Calculations on wurtzite HgSe (space group P6₃mc) with r2SCAN yield a lattice parameter a of 4.378 Å, a c lattice constant of 7.163 Å, a ρ of 7.808 g/cc, a mean nearest-neighbour distance of 2.680 Å and a minimum interatomic distance of 2.680 Å. Experimentally, HgSe (F-43m) has a density of 8.26 g/cm³ (298 K).

With PBE, we obtain for S(Se) (next to 3 Cd and 1 Hg) in ordered Cd₀.₅Hg₀.₅Se (space group P3m1) (on 1 of 18 sublattice sites) a lattice parameter a of 4.401 Å, a c lattice constant of 7.191 Å, a mean dopant–neighbour distance over the 4 closest atoms of 2.604 Å and an atomic volume change ΔΩ/Ω0 of -0.740 %.